First-principles data

[PBEsol on HSE06 geometries] monoclinic zirconia, La_Zr–Va_O complex, charge 0, spin 1/2, on the O site with 3 Zr at a mean 2.09 Å, about C1 symmetry, nucleus: Zr with 6 O at 2.07 to 2.17 Å, 3.6 Å from the atom with the most spin (remark: not checked against measurements): e²qQ/h (⁹¹Zr) = -55.0 MHz